Calculated properties

HfNiGa [P6̄2m, No. 189] by r2SCAN meta-GGA => theoretical density 11.20 g cm⁻³, energy above the convex hull of competing phases -64 meV atom⁻¹, crystal binding energy relative to isolated atoms 5.29 eV per atom, DOS at the Fermi level 0.25 per eV per atom
Cu₂CdSiS₄ [Pc, No. 7] by HSE06 hybrid DFT => theoretical energy band gap 2.54 eV [lab value: Cu2CdSiS4 (orthorhombic, Pmn21): band gap 2.45 eV]
Au2Ga2Sb [P-3m1] by r2SCAN meta-GGA => theoretical density 10.45 g cm⁻³, energy above the convex hull of competing phases 197 meV atom⁻¹, crystal binding energy relative to isolated atoms 3.01 eV per atom, DOS at the Fermi level 0.35 per eV per atom
MgZn₃Se₄ [I4̄2m, No. 121], Rb dopant on a Mg site by the study of a defect (r2SCAN, against HSE06's band edges, with one trapped carrier's self-interaction removed) => defect formation energy for a midgap Fermi level, minimized over the allowed atomic chemical potentials 2.27 eV
Ca2ScTaO6 [P21/c] by r2SCAN meta-GGA => theoretical density 5.48 g cm⁻³, energy above the convex hull of competing phases -31 meV atom⁻¹, crystal binding energy relative to isolated atoms 6.80 eV per atom
Hg₂Cd₂ZnTe₅ [C2, No. 5] by r2SCAN meta-GGA => theoretical density 6.52 g cm⁻³, energy above the convex hull of competing phases 6 meV atom⁻¹, crystal binding energy relative to isolated atoms 2.00 eV per atom
Ca₃MgO₄ [Cmmm, No. 65], interstitial Li by the study of a defect (r2SCAN, against HSE06's band edges) => defect formation energy for a midgap Fermi level, minimized over the allowed atomic chemical potentials 0.07 eV, ΔE_f of the interstitial (E_F at mid-gap, μ of the pure element) 0.03 eV
epsilon-Ag2V4O11 [C2/m] by an optimally tuned hybrid (PBE-based, with a spin-orbit correction) => offset of the lowest direct gap above the band gap, calculated with the optimally tuned hybrid 0.21 eV
LuAl₃C₃ [P6₃/mmc, No. 194] by r2SCAN meta-GGA => rigidity modulus 152 GPa, E 353 GPa
Al₂Ge₂O₇ [C2/c, No. 15] by HSE06 hybrid DFT => theoretical minimum direct band gap 5.62 eV
Hg3(BO3)2 [R-3c] by G₀W₀@r2SCAN => theoretical E_g (G0W0) 4.60 eV
Ti₃CrCo₂ [Cmmm, No. 65] by r2SCAN+rVV10 => degree of elongation of the equilibrium particle shape 1.03, equilibrium crystal shape (ECS) flatness 1.01, ⟨γ⟩_Wulff 2.504 J m⁻², ΔE_f (5 nm particle) 0.040 eV per atom, sphericity (Wulff construction) 0.96